First-principles data

rhombohedral SrSiF (#166); r²SCAN; one-dimensional rms displacement of Sr atoms at 0 K 0.041 Å; one-dimensional rms displacement of Si atoms at 0 K 0.051 Å; one-dimensional rms displacement of F atoms at 0 K 0.064 Å